Calculated properties

In₄Pd(001) surface (space group P4/nbm, No. 125), thickness t = 11.6 Å by DFT-PBEsol -> computed bandgap 0.00 eV